Simulation summary

Within r²SCAN, BaRuZn2Ga (P4/mmm) is found to have a wavelength (dip in reflectance) of 420 nm and a reflectance (dip in reflectance) of 32 %. triclinic C12H10Br2N2Zn (P-1) was studied in r2SCAN+rVV10 shifted to the HSE06 gap, where its refractive index at 589 nm (at 46° from b) equals 1.84, its refractive index at 589 nm (at 48° from c) equals 2.00 and its refractive index at 589 nm (at 30° from a) equals 2.21. Within r²SCAN, monoclinic V2S3 (P2_1/c) is found to have a mean Bader basin volume (V) of 9.4 Å³ and a mean Bader basin volume (S) of 22.4 Å³. Within r²SCAN, the 151Eu Mössbauer spectrum of EuTiSbO6 (P312) is found to have an isomer shift against EuF3 (Eu) of 1.4 mm/s. Within r2SCAN+rVV10, InSb2Se4Br (C2/m) is found to have an elastic constant (C11) of 46.5 GPa, an elastic constant (C12) of 26.3 GPa, an elastic constant (C13) of 19.0 GPa, an elastic constant (C22) of 82.3 GPa, an elastic constant (C23) of 18.1 GPa and an elastic constant (C33) of 43.2 GPa. Within r²SCAN, trigonal HfCrAs2 (P-3m1) is found to have an absorption of a small sphere in water (400 to 700 nm) of 16 μm²/μm³ and an absorption of a small sphere in water (700 to 1350 nm) of 6.2 μm²/μm³. Within r²SCAN, BaLa4Ag5 (P4/mmm) (remark: metallic, and in good metals electrons carry most of the heat) is found to have a bulk over shear modulus of 2.83, a longitudinal sound speed of 3.14 km/s, a transverse sound speed of 1.54 km/s, a mean sound speed of 1.73 km/s, a Debye temperature of 168 K and a minimum lattice thermal conductivity of 0.37 W/(m K). rhombohedral K3Na3HgF8 (R-3m) was studied in r²SCAN, where its hole mass (in the ab plane) equals 11 m_e and its hole mass (along c) equals 42 m_e. rhombohedral Na3CdIn3Cl8 (R-3m) was studied in r2SCAN+rVV10, where its nearest neighbours (Cd–Cl) equals 2.65 Å, its nearest neighbours (Na–Cl) equals 2.77 Å and its nearest neighbours (In–Cl) equals 3.16 Å. Within r²SCAN, Na3Li3CdCl8 (R-3m) is found to have an electron mass (in the ab plane) of 0.50 m_e and an electron mass (along c) of 0.59 m_e. Within r²SCAN, Sr2Au6ZnSi (R-3m) is found to have a width of hyperbolic range of 0.00 eV and a mean interband ε2 from 800 to 2500 nm of 30. Tl2YInCl6 (R3) was studied in r2SCAN+rVV10, where its electrons per atom (filled shells, In 5p) equals 0.8, its electrons per atom (filled shells, Cl 3p) equals 5.4 and its band centre from the valence band top (filled shells, Cl 3p) equals -2.60 eV. SbXe2F9 (Cc) was studied in r2SCAN+rVV10, where its nearest neighbours (Sb–F) equals 1.89 Å and its nearest neighbours (Xe–F) equals 1.94 Å. orthorhombic Ti3CN2 (Immm) was studied in r²SCAN, where its elastic constant (C11) equals 557 GPa, its elastic constant (C12) equals 135 GPa, its elastic constant (C13) equals 159 GPa, its elastic constant (C22) equals 600 GPa, its elastic constant (C23) equals 139 GPa and its elastic constant (C33) equals 548 GPa. monoclinic MgHg2Te3 (Cc) was studied in r2SCAN+rVV10 shifted to the HSE06 gap, where its refractive index at long wavelengths equals 2.96, its electronic permittivity equals 8.74, its refractive index at 589 nm equals 3.43, its birefringence at long wavelengths equals 0.017, its birefringence at 589 nm equals 0.112 and its onset of direct absorption at 1 per μm equals 1.09 eV. tetragonal Ag2Au3 (I4/mmm) was studied in r²SCAN, where its mean Bader basin volume (Ag) equals 15.7 Å³ and its mean Bader basin volume (Au) equals 18.5 Å³. Within r2SCAN+U+rVV10, tetragonal Cs3VBr7 (P4/mbm) is found to have an energy above hull of 48 meV/atom and a density of 4.19 g/cm³. MgPt6Sn (P4/mmm) was studied in r²SCAN, where its bulk modulus equals 215 GPa. Y2Mn2Ga2C (C2/m) was studied in r²SCAN, where its formation energy equals -0.55 eV per atom. orthorhombic GdMnO3 was studied in r2SCAN+U, where its bulk over shear modulus equals 2.20, its longitudinal sound speed equals 5.98 km/s, its transverse sound speed equals 3.19 km/s, its mean sound speed equals 3.56 km/s, its Debye temperature equals 467 K and its minimum lattice thermal conductivity equals 1.3 W/(m K). As measured, GdMnO3 (Pnma) has a Debye temperature of 474 K (calorimetric, approximate, from low-temperature specific heat). Within r²SCAN, tetragonal Ba2PdAu (P4/mmm) is found to have a quadrupole coupling size (Pd) of 8.81 MHz and a highest NQR line (Pd) of 2.64 MHz. K4Ac3PuO8 (R-3m) was studied in r2SCAN+U, where its formation energy equals -2.82 eV per atom. Within r²SCAN, monoclinic Bi2OF4 (C2/c) is found to have a hole mass (along b) of 1.5 m_e, a hole mass (at 3° from c) of 5.5 m_e and a hole mass (at 3° from the normal to the bc plane) of 23 m_e. tetragonal NdRuGe (P4/nmm) was studied in r²SCAN, where its bulk modulus equals 88 GPa.